Simulation summary

## AgSbO3 [R-3c], (10-17) surface
r²SCAN results
surface energy γ: 1.09 J/m2

## triclinic scandium hafnium tantalum germanide (ScHf6TaGe16) [#1]
r²SCAN results
bulk modulus K: 119 GPa

## NiAl3 [Cmcm]
r²SCAN results
bulk modulus K: 120 GPa

## hexagonal scandium hafnium nitride (ScHfN2) [#194], (20-21) surface
r²SCAN results
surface energy γ: 2.01 J/m2